Calculated properties

## the gas-phase dissociative electron attachment e⁻ + GeCl3(NMe2) → GeCl3 + NMe2⁻
CCSD(T)//ωB97X-D3(BJ) results
remark: not checked against measurements
thermochemical threshold energy at 0 K: 2.74 eV

## pristine (-111) facet of m-HfO2, surface Hf atom (bonded to 5 O, and to I of the adsorbate; 0.8 Å below the adsorbate-free surface's top heavy atom) beside reacted TiI4 (split into I3Ti (on Hf and O) and I (on Hf)), coverage 0.76 per nm²
HSE06 ΔSCF on r²SCAN+rVV10 geometries results
remark: its lab check passed, but had no case like this; its calibration, in a metal, may not carry over; other products may be lower; less sure for a transition metal in a compound
core-level Hf 4f7/2 binding energy (from the vacuum level of the adsorbate-free surface, calibrated to one measured line): 21.40 eV

## quartz-type GeO2, vacancy–yttrium complex (V_O–Y_Ge), charge +1, atom: Y with 4 O at 2.05 to 2.94 Å, part of the defect
r2SCAN meta-GGA results
Bader charge of Y (ground state): 2.23 e

## N on O's site with added H near the interface of amorphous Al2O3 on amorphous InGaZnO4, 0.6 Å into the amorphous InGaZnO4 from interface 2
TASK results
remark: one site in one model; one charge is only metastable; the glass itself may hold the carrier; the passivant doesn't stay bonded at the defect; includes a wider rearrangement of the stack; an unsure charge correction; the same calculation in HSE06 missed its lab check
transition level above valence band of amorphous InGaZnO4 (+3/+2): -0.14 eV

## fourth intermediate in the aqueous cleavage of the Si-N bond of SiF2-NH in the ring SiF2NH(SiH2NH)2 (a cluster model of silicon nitride) by water (helped by H3PO4), 3 further explicit waters, etchant at 1 mol/L, associative path; at this point: adduct
ωB97M-V/SMD//B3LYP-D4 results
Si-N Wiberg bond order (bond to the leaving group): 0.45
intrinsic atomic orbital charge on the central Si: 1.85 e
intrinsic atomic orbital charge on the leaving N: -0.95 e

## reaction TiCpCl3* → Ti(cyclo[CCHCHCHCH])Cl3* + H* on Al-terminated γ-TiAl(110) precovered with 5.8 C2H5 per nm², 1.37 nm² cell
harmonic transition-state theory on RPBE//rev-vdW-DF2 results
remark: the surface itself rearranges; may include a further rebuilding of the surface; may be too fast, as any rise to the separated fragments isn't counted; the reactant is unbound in this method, so this means little
log10 of the forward rate constant in s⁻¹ (200 °C): -33.3
log10 of the forward rate constant in s⁻¹ (300 °C): -25.4
log10 of the forward rate constant in s⁻¹ (400 °C): -19.8

## initially bare Si0.5Ge0.5(100), with buckled dimers (p(2×2)), after adsorbing 19.6 O per nm², removal of one surface atom as Ge(g), 1.23 nm² cell
RPBE//r²SCAN+rVV10 results
remark: not checked against measurements; a rebuilt layer, which a real surface needn't reach; an upper bound; one random arrangement of the alloy
removal energy (at the easiest site found, with any ligands taken from the surface): 3.40 eV

## subsurface P interstitial in Pd(100), 1.6 P atoms/nm², most stable site up to 2.15 Å deep
rev-vdW-DF2 results
remark: a host atom moved far off its site; metastable, as a structure with a displaced host atom lies lower
height of P above the clean surface's top atoms: -0.85 Å
distance from P to the nearest Pd: 2.13 Å
Bader charge of P: 0.53 e

## dissociation of adsorbed MoOCl3 into adsorbed MoCl3 and O on CO-precovered Mo(110) (10.7 CO per nm²), 1.12 nm² cell
harmonic transition-state theory on r²SCAN+rVV10//rev-vdW-DF2 results
remark: the same calculation in rev-vdW-DF2 missed its lab check on clean surfaces' barriers; an adsorbed state may be short-lived; it may split as it lands; the saddle has no imaginary mode on a rigid slab; an earlier saddle may be higher; may be too fast, as any rise to the separated fragments isn't counted
log10 of the forward rate constant in s⁻¹ (200 °C): 12.6
log10 of the forward rate constant in s⁻¹ (300 °C): 12.5
log10 of the forward rate constant in s⁻¹ (400 °C): 12.4

## MgF2(110) surface, reaction Mg* + 2 F* + 2 CF3COOH(g) → Mg vacancy + Mg(CF3COO)2(g) + 2 HF(g) at a top Mg atom (originally bonded to 5 F), 1.58 nm² cell
r²SCAN+rVV10 results
remark: this method missed its lab check on which materials etch
overall reaction energy per atom removed: 5.26 eV

## (2×2) phase of fcc-site O on Ir(111) at 1/4 ML coverage, Cl atom (bonded to Si) of intact adsorbed SiCl2, coverage 0.98 per nm²
r²SCAN+rVV10 results
remark: a bond of the surface opens
bond length Cl-Si: 2.03 Å
height above the adsorbate-free surface's top heavy atom: 2.6 Å

## zincite (ZnO), substitutional vanadium impurity at the zinc site, net spin 1 μB at charge +2 and 2 μB at charge +1
r²SCAN + one-dimensional multiphonon theory with HSE06 coupling results
remark: from an extrapolated curve; other routes probably dominate; such values missed their lab check badly, and real capture can be far faster
direct multiphonon capture cross-section at 300 K (electron capture at charge +2): 3.8e-17 cm²

## wurtzite GaN, vacancy–silicon complex (V_Ga–Si_Ga), net spin 1 μB at charge -1 and 0 μB at charge -2
HISS results
remark: this method missed its lab check
transition level above valence band (-1/-2): 2.31 eV
transition level below conduction band (-1/-2): 1.74 eV

## hexamethyldisilazane (HMDS) adsorbed on the bare Al(111) surface, coverage 0.91 per nm², intact
rev-vdW-DF2 results
remark: the same calculation in r2SCAN+rVV10 missed its lab check
adsorption energy (negative if bound): -0.58 eV

## P-4m2 phase of Si3Ge with manganese substituted for 2.08% of its silicon atoms (7.5×10²⁰ dopants per cm³), ordered alloy, periodic array of neutral dopants, site beside 2 Si and 2 Ge, at the undoped r2SCAN lattice, site symmetry mm2, no spin-orbit coupling
r2SCAN meta-GGA results
remark: not checked against measurements; another form is close in energy, and other methods may prefer it; its carriers are neither clearly free nor bound
magnetic moment per dopant: 3 μB
magnetic moment on Mn: 3.60 μB
magnetic moment on Mn's neighbors: -0.37 μB

## decomposition of adsorbed SiH2Cl2 to adsorbed SiH2Cl and adsorbed Cl on silicon-terminated C54 TiSi2(111) with 15.4 preadsorbed fluorine atoms per square nanometer, 1.36 nm² cell
harmonic transition-state theory on r²SCAN+rVV10//rev-vdW-DF2 results
remark: the same calculation in rev-vdW-DF2 missed its lab check on clean surfaces' barriers; the layer has a lower arrangement that the search missed; the surface itself rearranges; counts from the reactant's rearranged layer; may include a further rebuilding of the surface
log10 of the reaction probability per collision from the gas (300 °C, if the layer doesn't block it): -15.5

## ZrSiO4 (I41/amd), N on O's site, charge +2, spin 1/2, about C1 symmetry, nucleus: Zr with 8 O at 2.04 to 2.53 Å, 3.43 Å from the atom with the most spin
DD-PBE0 on HSE06 geometries results
remark: a lower, rearranged state exists; the isotropic part lacks core polarization
axial ⁹¹Zr hyperfine coupling b (A∥ = a + 2b): -1.13 MHz

## water-induced Si–Si bond scission in the Si(OH)3-Si(SiH3)3 cluster model of silicon in aqueous solution, 3 further explicit waters, in pure water, associative path
B3LYP-D4/C-PCM results
remark: this method missed its lab check
Gibbs energy rise at 25 °C (between the two points that set ωB97M-V's barrier): 84.5 kJ/mol

## 4H-SiC (P63mc), Ti on Si's site next to interstitial N, in its lowest form at each charge
HSE06 hybrid DFT results
remark: the spin is unsure; not checked against measurements
relaxation volume (charge +1, Fermi level at the valence band top): 13.7 Å³
relaxation volume (charge +1, Fermi level at the conduction band bottom): 14.0 Å³
slope of the formation energy with tensile biaxial strain in the (001) plane (charge +1, Fermi level at the valence band top): -234 meV/%
slope of the formation energy with tensile strain under uniaxial stress along [100] (charge +1, Fermi level at the valence band top, minimum over orientations): -100 meV/%
slope of the formation energy with tensile strain under uniaxial stress along [100] (charge +1, Fermi level at the valence band top, maximum over orientations): -79 meV/%

## amorphous Si3N4 with 4.3 NH2 and 4.3 NH per nm², reaction NH2* + H2O2 → OOH* + NH3 (surface group's replacement), 1.16 nm² cell
transition-state theory on rev-vdW-DF2//r²SCAN+rVV10 results
remark: not checked against measurements; its edge-sharing tetrahedra may be unusually reactive; one patch of a glass that a learned potential made
log10 of the rate of crossing the barrier in s⁻¹ (from the gas at 1 Torr, per free site, 200 °C): -1.2
log10 of the rate of crossing the barrier in s⁻¹ (from the gas at 1 Torr, per free site, 300 °C): -1.0
log10 of the rate of crossing the barrier in s⁻¹ (from the gas at 1 Torr, per free site, 400 °C): -0.8
log10 of the rate constant of crossing the barrier in s⁻¹ (from the adsorbed state, 100 °C): -2.3
log10 of the rate constant of crossing the barrier in s⁻¹ (from the adsorbed state, 200 °C): 0.7
log10 of the rate constant of crossing the barrier in s⁻¹ (from the adsorbed state, 300 °C): 2.6

## amorphous In-Ga-Zn-O (In:Ga:Zn = 3:2:1), O atom (bonded to 3 In and 1 Ga; 3.22 Å from the defect) at an O vacancy (charge 0; the missing O was bonded to 1 In, 2 Ga and 1 Zn; nearest metals Ga at 1.8 Å, In at 1.8 Å, Zn at 2.5 Å, Ga at 2.5 Å and Ga at 3.5 Å)
r2SCAN meta-GGA results
remark: not checked against measurements; a learned potential made the glass; with the core hole its sign may differ
initial-state O 1s binding-energy shift (relative to its element's mean in the defect-free film): 0.12 eV
initial-state O 1s binding-energy shift (relative to the same atom without the defect): -0.09 eV

## NH2-terminated α-cristobalite SiO2(101) at 4.9 NH2 nm⁻², etch step (*O)SiF3 + HF(g) + H2O(g) → *OH + H2O(g) + SiF4(g) (HF breaking the last Si-O back bond, with H2O as the proton's relay; once the site has reacted with 2 HF), 1.63 nm² cell
RPBE//r²SCAN+rVV10 results
remark: r2SCAN+rVV10 missed its lab check on barriers; a better way to the gas may need less; a higher saddle may lie on the way; a lower path may exist; a proton is already shared or passed in the adsorbed state; the saddle covers only a later part of the step; the surface is metastable, as it has a lower form
overall barrier (largest rise from any state to a later one, desorption included): 1.41 eV

## breaking of the Si-O bond in a cluster model of SiO2, Si(OSiH3)(OH)2-OSiH3, on reaction with H3PO4 in the aqueous phase, 4 further explicit waters, etchant at 1 mol/L, associative path
ωB97M-V/C-PCM//B3LYP-D4 results
remark: this method missed its lab check
Gibbs energy barrier at 25 °C (largest rise from the reactants or any minimum reached first): 72.9 kJ/mol
log10 of the Eyring rate per bond in s⁻¹ (25 °C, 1 mol/L of etchant): 0.0

## Si(100)-(2×1), with one Cl on each dimer atom, etch step (*Si)2(*SiCl)SiCl + Cl(g) → (*Si)2SiCl2 + *SiCl• (Cl• breaking the Si-Si dimer bond; biaxially strained by -2%), 1.14 nm² cell
r²SCAN+rVV10 results
remark: this method missed its lab check on barriers; a barrierless path may exist; its electronic state is in doubt; semilocal DFT tends to lower or remove radicals' barriers; the saddle may be that of another motion
activation barrier (from an intermediate): 0.06 eV
overall barrier (largest rise from any state to a later one): 0.06 eV